Computed values

crystal & symmetry & functional & net magnetic moment μ [μ_B/atom] \\
\hline
NpPtMg$_{2}$O$_{8}$ & Cmmm & r²SCAN & 0.00 \\
K2BiPuO6 & Fm-3m & r²SCAN & 0.00 \\
V3O7 & C2/c & r2SCAN+U & 0.10 \\
ZnRh$_{2}$Ba & Pmmn & r²SCAN & 0.08 \\
Al$_{3}$ZnTi$_{6}$ & P2$_{1}$/m & r²SCAN & 0.00 \\
Co3Ga & I4/mmm & r²SCAN & 1.24 \\
CoLi$_{2}$Si$_{2}$O$_{6}$ & Fdd2 & r2SCAN+U & 0.00 \\
MnKCs$_{2}$As$_{2}$ & Ibam & r2SCAN+rVV10 & 0.67 \\
Fr3Am2Cl8 & P-1 & r2SCAN+rVV10 & 1.00 \\
V$_{4}$MnS$_{8}$ & C2/m & r²SCAN & 0.00 \\
FeCdCl$_{14}$ & P1 & r2SCAN+rVV10 & 0.00 \\
AuMn$_{2}$Se$_{4}$ & Fd-3m & r²SCAN & 1.00 \\
AuCo$_{2}$Sc$_{6}$ & Immm & r²SCAN & 0.00 \\
PuTlSe$_{4}$ & P4/nbm & r2SCAN+rVV10 & 0.00 \\
Cu$_{2}$Y$_{3}$Ge$_{3}$ & Cmcm & r²SCAN & 0.13 \\
CrMnCa$_{2}$N$_{4}$ & Pmmn & r²SCAN & 0.00 \\